Formula & Space group & Case & Theory & Remark & K_0 [GPa] & experiment \\
\hline
Ni₂Co₃RuTa₂ & Cmmm & - & r2SCAN & - & 236 & - \\
NbHfN & P4/nmm & - & HSE06 & - & 226 & - \\
GaTaTiC & P3̄m1 & - & PET-MAD-S 1.6 (machine-learned potential) & - & 158 & - \\
Ti3VC4 & Cmmm & - & MACE-MPA-0 (machine-learned potential) & - & 294 & - \\
Al₇Co₂Cu₂ & C2/m & - & MACE-MPA-0 (machine-learned potential) & - & 121 & - \\
Cu₂AgPTe₄ & I4̄2m & - & PBEsol & - & 59 & - \\
Mo₂NbTiO₆ & R3 & - & PET-OMat-S (machine-learned potential) & doubtful: it relaxed to a cell whose proportions differ from the given one's by over 8% & 192 & - \\
GaCdAg₆ & P4/mmm & constrained to the Ag₆ZnGa lattice & PET-MAD-S 1.6 (machine-learned potential) & - & 95 & - \\
AlCuMg₂S₄ & I4̄2m & - & r2SCAN & - & 71 & - \\
PtPd₄Mg₅ & P4/mmm & - & MACE-MPA-0 (machine-learned potential) & doubtful: it relaxed to a cell whose proportions differ from the given one's by over 8% & 92 & - \\
Ni₂Pd₃Co₄ & C2/m & - & EAM (force field) & - & 170 & - \\
B2 cobalt aluminide & Pm3̄m & - & PBEsol & - & 194 & bulk modulus = 162 GPa (CsCl type) \\
Sc5SbBi4 & I4/m & - & MACE-MPA-0 (machine-learned potential) & - & 61 & - \\
Al₂V₅C₃ & R3̄m & - & PBEsol & - & 199 & - \\
KSbI₄ & C2/m & - & r2SCAN+D3(BJ) & - & 12 & - \\
In₇As₄Sb₃ & R3 & - & PBEsol & - & 49 & - \\